Calculated properties

[Meep, on r2SCAN+rVV10 with the gap of G₀W₀@r2SCAN] Ir₇PtBi₆Sb₃S₇ [R3, #146], gap: G0W0, wavelength: 248, period: 100, width: 30, height: 150: 248 nm extinction ratio as a wire-grid polarizer = 36.5 dB, wire-grid transmission for the passed polarisation at 248 nm = 45 %
[Meep, on r2SCAN] La₂NiSe₂S₂ [I4/mmm, #139], gap: own, wavelength: 248, period: 100, width: 30, height: 150: 248 nm extinction ratio as a wire-grid polarizer = 42.2 dB, wire-grid transmission for the passed polarisation at 248 nm = 40 %
[Meep, on r2SCAN] NaY₃Se₄ [Pm-3m, #221]: 248 nm extinction ratio as a wire-grid polarizer = 41.1 dB, wire-grid transmission for the passed polarisation at 248 nm = 43 %
[Meep, on r2SCAN with the gap of HSE06] Pt₂P₂HS₂Cl [Pc, #7]: 248 nm extinction ratio as a wire-grid polarizer = 45.9 dB, wire-grid transmission for the passed polarisation at 248 nm = 41 %
[Meep, on r2SCAN+rVV10 with the gap of HSE06] AgInTeSe [Pna2₁, #33]: 248 nm extinction ratio as a wire-grid polarizer = 47.1 dB, wire-grid transmission for the passed polarisation at 248 nm = 42 %
[Meep, on r2SCAN+rVV10 with the gap of HSE06] bismuth oxysulphide (Bi₂O₂S) [Pnnm, #58]: 248 nm extinction ratio as a wire-grid polarizer = 39.1 dB, wire-grid transmission for the passed polarisation at 248 nm = 42 %
[Meep, on r2SCAN with the gap of HSE06] Ba₂Ta₅Nb₉WO₃₂ [P1, #1], gap: HSE06, wavelength: 248, period: 100, width: 30, height: 150: 248 nm extinction ratio as a wire-grid polarizer = 15.4 dB, wire-grid transmission for the passed polarisation at 248 nm = 55 %
[Meep, on r2SCAN+rVV10 with the gap of HSE06] AgBi4Cu3O4S4 [P-42m]: 248 nm extinction ratio as a wire-grid polarizer = 46.9 dB, wire-grid transmission for the passed polarisation at 248 nm = 38 %
[Meep, on r2SCAN+U with the gap of HSE06] Mo₄O₁₁F [Pc, #7], gap: HSE06, wavelength: 248, period: 100, width: 30, height: 150: 248 nm extinction ratio as a wire-grid polarizer = 34.3 dB, wire-grid transmission for the passed polarisation at 248 nm = 44 %
[Meep, on r2SCAN with the gap of HSE06] Cs₄MgZn₅Te₈ [P-42m, #111]: 248 nm extinction ratio as a wire-grid polarizer = 51.5 dB, wire-grid transmission for the passed polarisation at 248 nm = 41 %
[Meep, on r2SCAN+D4] Ta₃Si₂N₆ [R-3m, #166]: 248 nm extinction ratio as a wire-grid polarizer = 25.1 dB, wire-grid transmission for the passed polarisation at 248 nm = 49 %
[Meep, on r2SCAN+rVV10 with the gap of HSE06] CsRbMgCd₂Te₄ [P2₁2₁2₁, #19]: 248 nm extinction ratio as a wire-grid polarizer = 41.9 dB, wire-grid transmission for the passed polarisation at 248 nm = 43 %
[Meep, on r2SCAN with the gap of HSE06] TaOsSb [F-43m], gap: HSE06, wavelength: 248, period: 100, width: 30, height: 150: 248 nm extinction ratio as a wire-grid polarizer = 40.7 dB, wire-grid transmission for the passed polarisation at 248 nm = 39 %
[Meep, on r2SCAN+U with the gap of HSE06] NbV₃O₁₀ [Pc, #7]: 248 nm extinction ratio as a wire-grid polarizer = 55.0 dB, wire-grid transmission for the passed polarisation at 248 nm = 40 %
[Meep, on r2SCAN with the gap of HSE06] LiCuMgGeTe₄ [I-4, #82]: 248 nm extinction ratio as a wire-grid polarizer = 45.0 dB, wire-grid transmission for the passed polarisation at 248 nm = 42 %
[Meep, on r2SCAN+rVV10 with the gap of HSE06] MgGe3N4 [P212121], gap: HSE06, wavelength: 248, period: 100, width: 30, height: 150: 248 nm extinction ratio as a wire-grid polarizer = 18.2 dB, wire-grid transmission for the passed polarisation at 248 nm = 55 %